{"formula": "hexagonal GaInO3", "sg": "P63/mmc", "xc": "r2SCAN meta-GGA", "theoretical band-gap energy [eV]": 2.22, "lab value": "GaInO3 (β-Ga2O3 type, C2/m): band gap 3.3 eV (approximate)"}
{"formula": "Mn3NiLi2O8", "sg": "R-3m", "xc": "HSE06 hybrid DFT", "remark": "not the ground state", "theoretical band-gap energy [eV]": 2.11}
{"formula": "VRuO4", "sg": "Cmmm", "case": "ε_biax = -0.5% in the (001) plane", "xc": "DFT-LDA", "theoretical band-gap energy [eV]": 0.00}
{"formula": "ordered In1.5Al0.5O3", "sg": "R3", "xc": "DFT (PBEsol)", "theoretical band-gap energy [eV]": 1.74}